First-principles data

| Compound | Symmetry | Theory | Mean atomic volume [Å³/atom] |
|---|---|---|---|
| AlNi2W | Fm-3m | LDA | 12.2 |
| C2Cd2Ni5V | P4/mbm | PBE | 11.8 |